[HSE06+D3(BJ)] trigonal Hf₃S₁₀TaZr (P3m1), neutral vacant S site (Va_{S}) (site 5 of 10), 45-atom cell, from the pure elements (remark: doubtful: it includes the strain energy of another functional's geometry): defect formation enthalpy ΔHf = 4.37 eV
[r²SCAN] tetragonal GePt₄Sb₃Sr₂ (P4̄m2): cell volume per atom = 22.5 Å3/atom